DFT-PBEsol run on Li8N2Te (No. 109), chlorine at the tellurium position, sublattice concentration 1/4 (remark: doubtful: the moment doesn't fit the electron count, so bands are partly filled on this k-mesh) finished: calculated widest band gap in the vicinity of the Fermi level = 1.363 eV, calculated E_LUMO − E_HOMO = 0.000 eV